Calculated properties

With HSE, we obtain for Mg8Sn3Ge [Pm-3m] a calculated band gap E$_g$ of 0.39 eV.

With DFT-LDA, we obtain for ordered Ga$_{0.5}$Al$_{0.5}$Sb [P-4m2] (-1.2% biaxial strain in the (001) plane) a calculated band gap E$_g$ of 0.30 eV.